Calculated properties

1. amorphous 1:2:1 indium-gallium-zinc oxide, H atom (neighbours Ga at 1.59 Å (which has 3 O), In at 1.97 Å (5 O); nearest O at 2.64 and 2.69 Å) at an O vacancy holding one H (charge 0; as H on metal; the missing O was bonded to 1 In and 2 Ga; nearest metals Ga at 1.9 Å, In at 2.1 Å, Ga at 2.6 Å, Zn at 2.7 Å and In at 3.3 Å): LAK on r2SCAN geometries (remark: not checked against measurements; a learned potential made the glass; this form is never the stable one in HSE06) one-third of the trace of the ¹H hyperfine tensor 9.9 MHz, smallest-magnitude principal value of the ¹H hyperfine tensor 7.2 MHz, middle eigenvalue of the ¹H hyperfine matrix (ordered by magnitude) 8.3 MHz, ¹H hyperfine coupling tensor principal component (largest in magnitude) 14.0 MHz
2. gaseous butanethiol (BuSH), C atom (bonded to 3 H and C), isolated gas-phase molecule: r2SCAN+rVV10 internuclear distance of the carbon-hydrogen bond 1.09 Å, bond length d(C-C) 1.52 Å
3. adsorbed molybdenum atom on the (310) facet of bcc molybdenum, extended 156-site supercell, bulk-truncated surface: RPBE (remark: not checked against measurements) energy of formation, E_f, measured from the bulk 0.25 eV
4. a-HfO2 with a surface OH coverage of 6.7 per nm², MoO2Cl2 adsorbed on a full inhibitor layer of ethanol (bound by EtOH + OH* → C2H5O* + H2O; 5.9 per nm²), 1.19 nm² surface unit cell: transition-state theory on optB88-vdW//r2SCAN+rVV10 (remark: not checked against measurements; one patch of a glass that a learned potential made; with estimated vibrations) log10 of the molecular desorption rate constant in s⁻¹ at 250 °C 11.1, log10 of the molecular desorption rate constant in s⁻¹ at 400 °C 12.3, log10 of the molecular desorption rate constant in s⁻¹ at 550 °C 13.1
5. the gas-phase dissociative electron attachment e⁻ + WOF4(NHMe2) → WOF3(NHMe2)⁻ + F: r2SCAN-D4//ωB97X-D3(BJ) (remark: not checked against measurements; a ground state's spin is unsure) thermodynamic threshold energy at 0 K 4.67 eV
6. dissociative ionization of gaseous W(OH)2 to W(OH)⁺ + OH + 2e⁻ by electron impact: r2SCAN-D4//ωB97X-D3(BJ) (remark: not checked against measurements; a ground state's spin is unsure) thermodynamic threshold energy at 0 K 12.35 eV
7. stage-1 LiC6: r2SCAN + Boltzmann transport (remark: this method missed its lab check) a-axis phonon-limited resistivity at 373 K 3.63 uOhm cm, ρph along the c axis at 373 K 27.5 uOhm cm, phonon-limited electrical resistivity at 373 K, averaged over directions 5.11 uOhm cm
8. wurtzite AlN in P63mc, B substituting for Al neighboring O substituting for N, most stable configuration of each charge state: hybrid DFT (HSE06) (remark: not checked against measurements) (+1/0) level relative to the valence band maximum 4.74 eV, pressure coefficient of the energy separation from the VBM up to the (+1/0) level 10 meV/GPa, d(EC − ET)/dp, +1/0 level 34 meV/GPa
9. gaseous WCl2(OiPr)4: PBE0-D3(BJ) electric dipole moment 3.28 D, HOMO level -7.54 eV, calculated HOMO–LUMO gap 5.07 eV, vibrational zero-point energy 1042.8 kJ/mol, standard-state entropy at 298 K 750 J/(mol K), harmonic ν̃ of the most intense IR band 1023 cm⁻¹
10. amorphous Si3N4 surface with 4.3 NH2 nm⁻² and 4.3 NH nm⁻², reaction N-H* + MoCl5 → N-MoCl4* + HCl at a full inhibitor layer of 2,2,6,6-tetramethyl-3,5-heptanedione (enol) (bound by Hthd + NH2* → C11H19O2* + NH3; 1.7 per nm²), less one molecule per cell,, A = 1.16 nm², P = 10 Pa: transition-state theory on r2SCAN+rVV10 (remark: not checked against measurements; an unconfirmed saddle; its edge-sharing tetrahedra may be unusually reactive; one patch of a glass that a learned potential made; the reference layer relaxed to a lower form; the slab has a lower form; with estimated vibrations) decadic logarithm of the reverse reaction rate constant, k in s⁻¹, at 400 °C 10.2, log10 of the reaction probability at 400 °C -0.3
11. hcp Ru(0001) / 7 atomic planes of N-terminated rock-salt TiN(111) / fcc Rh(111) junction, lowest layer named first, shared in-plane supercell holding 9:7:9 surface cells, peak strain 1.4%, angle between close-packed rows across the lower interface 19°, across the upper 19°: RPBE (remark: the same calculation in r2SCAN missed its lab check; an idealized interface) work of adhesion of the interface between the lower Ru and the TiN layer 1.81 J/m², Wa of the upper Rh/TiN interface 1.26 J/m²
12. cubic BP, Sb substituting for B, +2 charge state, excluding phonon scattering by free carriers: PBEsol (partly with r2SCAN force constants) + T-matrix and Boltzmann transport (remark: the same calculation in r2SCAN missed its lab check on dopants that give free carriers; from a small supercell, whose images affect the defect strongly) lattice thermal conductivity at 300 K for a defect concentration of 1 × 10¹⁷ cm⁻³ 487 W/(m K), lattice thermal conductivity κL (300 K, 1e18 defects/cm³) 445 W/(m K), κL at 300 K with 1 × 10¹⁹ defects/cm³ 323 W/(m K), phonon thermal conductivity at 300 K and a defect density of 1 × 10²⁰ cm⁻³ 139 W/(m K), lattice thermal conductivity at 300 K for a defect concentration of 1 × 10²¹ cm⁻³ 39.6 W/(m K)
13. extra Cu atom in amorphous hydrogenated SiC (SiC:H) containing 42% H, 0 charge state, average over supercells: DFT (r2SCAN) (remark: not checked against measurements; the glass is a bond-switching model) diffusion barrier for 10 Å of travel starting at the global-minimum site 1.84 eV
14. polar orthorhombic ZrO2 (space group 29) with a cation-site Ce fraction of 12.5%, (111) film, in-plane biaxial strain -2%, a single quasi-random Zr28Ce4O64 configuration: DFT (LDA) (remark: not checked against measurements) cell parameter a 5.190 Å, cell parameter b 5.041 Å, lattice parameter c 5.078 Å
15. electron-impact dissociative attachment of NH2I gas forming NH2 and I⁻: ωB97M-V//ωB97X-D3(BJ) (remark: not checked against measurements) thermodynamic threshold energy at 0 K -1.17 eV
16. rearranged form of bare β-Ga2O3(010), recoil ejection of O from the surface, primary knock-on atom O in the topmost position, 2 O–Ga bonds to the slab, directed along the normal toward vacuum, 1.37 nm² cell, 0 K: r2SCAN molecular dynamics (remark: not checked against measurements) outward E_kin of O after escape (estimate for 8.276 eV recoil) 0.17 eV, outward E_kin of O after escape (estimate for 9.161 eV recoil) 1.42 eV
17. delta-AuSn in P63/mmc: r2SCAN+SOC + Boltzmann transport (remark: the same calculation in r2SCAN missed its lab check) a-axis phonon-limited resistivity at 373 K 14.8 uOhm cm, ρph along the c axis at 373 K 20.5 uOhm cm, phonon-limited electrical resistivity at 373 K, averaged over directions 16.3 uOhm cm
18. Rh(C2H5)(CO)2(a) → Rh(C2H4)(CO)2(a) + H(a) on the Rh(111) facet: RPBE//rev-vdW-DF2 (remark: further bonds break past the saddle) transition-state energy relative to the adsorbed reactant 0.30 eV
19. fcc Ir(111) under a thin melt-quenched SiO2 layer, layer of 38 atoms per nm², mean of 2 samples, 102 Å² surface cell: DFT (r2SCAN) (remark: a learned potential made the layer) average Ir-O bonding distance, added atoms to substrate atoms 2.20 Å, average Ir-Si bonding distance, added atoms to substrate atoms 2.46 Å
20. Ta3N5 in Cmcm, interstitial Al: HSE06 + a hydrogenic model with r2SCAN's band mass (remark: a lower state may be missing; this method missed its lab check) (+3/+2) level relative to the valence band maximum 2.24 eV, (+3/+2) level's depth below the conduction band minimum 0.03 eV, (+2/+1) level relative to the valence band maximum 2.26 eV, (+2/+1) level's depth below the conduction band minimum 0.01 eV, (+1/0) level relative to the valence band maximum 2.27 eV, (+1/0) level's depth below the conduction band minimum 0.00 eV
21. HfMo2 in Fd-3m: RPBE unit-cell edge length a 7.6147 Å [experiment: a = 7.56 Å (C15 Cu2Mg type)]
22. the aqueous conversion of [Hf(C6H6O7)(H2O)5]²⁺ (dodecahedral, singlet, ligand bound by 1 alcohol OH and 2 carboxyl O, protonated at carboxyl O and coordinated alcohol O) to [Hf(C6H6O7)(H2O)6]²⁺ (dodecahedral, singlet, ligand bound by 1 alcohol O and 1 carboxyl O, protonated at carboxyl O ×2), balanced by liquid water; ligand, in any protonation state: citrate: LC-ωPBE-D3(BJ)/SMD//B3LYP-D4 with no outer waters (remark: not checked against measurements) ΔG⦵ at 25 °C 33.8 kJ/mol
23. amorphous InGaZnO4 of low density (4.75 g/cm³), Ga atom (bonded to 5 O at 1.83 to 2.25 Å), defect-free, quenched sample 7: HSE06 on r2SCAN geometries (remark: such values missed their lab check; a learned potential made the glass) nuclear quadrupole coupling constant C_Q of ⁷¹Ga -19.3 MHz
24. amorphous 1:3:2 indium-gallium-zinc oxide, O atom (bonded to 1 Ga and 2 Zn at 1.92 to 2.06 Å), non-defective cell, melt-quench realization 7: LAK on r2SCAN geometries (remark: such values missed their lab check; a learned potential made the glass) C_Q (e²qQ/h) of ¹⁷O 3.39 MHz
25. TaAs in I41md, freestanding (112) thin film (t = 0.45 nm), thickness: 4 atomic layers, surfaces: nonequivalent, top termination: Ta, temperature: 300 K, current direction: [1-10]: PBEsol on rescaled r2SCAN geometries (remark: not checked against measurements) width-normalised ballistic conductance for a chemical potential shift of -0.2 eV 2.63 G₀/nm, width-normalised ballistic conductance for a chemical potential shift of -0.1 eV 1.28 G₀/nm, width-normalised ballistic conductance for a chemical potential shift of +0.1 eV 0.924 G₀/nm, width-normalised ballistic conductance for a chemical potential shift of +0.2 eV 1.75 G₀/nm
26. alpha-Ge, substitutional O, C2v center of charge 0, computed at the host's experimental unit-cell dimensions: DFT (r2SCAN) average distance between the defect O and its 2 neighbouring Ge atoms in a supercell of 64 lattice sites sampled at a single k-point 1.854 Å, net μ_spin 0 μB
27. amorphous MoO3 with 4.1 OH per nm² (a model of molybdenum's native oxide), reaction [C4H9O3P]H* + HfCl4 → [C4H9O3P]HfCl3* + HCl at a full inhibitor layer of butylphosphonic acid (bound by BuPO3H2 + OH* → PC4H10O3* + H2O; 3.4 per nm²), less one molecule per cell,, 1.46 nm² cell: r2SCAN+rVV10 (remark: not checked against measurements; a structure isn't fully relaxed; one patch of a glass that a learned potential made; the reference layer relaxed to a lower form) ΔEr for non-interacting reactants going to non-interacting products -1.14 eV
28. fluorite-type CoSi2 in Fm-3m, Rh substituting for Co: DFT (r2SCAN) (remark: not checked against measurements) isotropic elastic dipole (positive for lattice expansion) 8.5 eV
29. amorphous In2O3 (a-In2O3), In atom (bonded to 5 O at 2.08 to 2.26 Å), non-defective cell, melt-quench realization 2: HSE06 on r2SCAN geometries (remark: such values missed their lab check, which had only other elements; a learned potential made the glass) ¹¹⁵In NMR quadrupolar coupling parameter C_Q -131 MHz
30. gaseous GaH(NMe2), name: (dimethylamido)hydridogallium: ωB97M-V without VV10//ωB97X-D3(BJ) μ 0.70 D
31. gaseous TeO(OH)2, name: dihydroxooxotellurium: ωB97M-V//ωB97X-D3(BJ) cation relaxation energy (E_relaxed − E_neutral geometry) -0.43 eV
32. gaseous In(OAc), name: (acetato)indium: binary-encounter-Bethe (BEB) theory on Hartree-Fock orbitals with an ωB97M-V threshold (remark: not checked against measurements) electron-impact total ionization cross section (TICS) at 10 eV 0.193 Å², electron-impact total ionization cross section (TICS) at 12 eV 0.580 Å², electron-impact total ionization cross section (TICS) at 15 eV 1.47 Å², electron-impact total ionization cross section (TICS) at 20 eV 3.44 Å², electron-impact total ionization cross section (TICS) at 30 eV 6.58 Å², electron-impact total ionization cross section (TICS) at 50 eV 9.68 Å²